Computed values

formula  space group  case  method  result
Ti  P63/mmc  H trapped at a vacancy, H next to 5 Ti  DFT (r2SCAN)  d_min(H-Ti) 1.95 Å; H distance to the closest unrelaxed Ti site (occupied sites only) 1.95 Å; distance from H to the nearest Ti vacancy 2.2 Å
TiC (titanium(IV) carbide)  Fm-3m, No. 225  V_C–H complex, H next to 6 Ti  DFT (r2SCAN)  d_min(H-Ti) 2.28 Å; off-centre distance of hydrogen from the closest ideal carbon site (vacated) 0.00 Å